We ran HISS+SOC on the (100) surface of Rb2NiSb2 (Cmcm) (7.3 Å film) and found that its CBM depth below vacuum is 1.60 eV.